Computed values

yttrium orthoniobate (P2/c) by DFT-PBEsol → mean bond length at the Nb site for 6-fold coordination 2.023 Å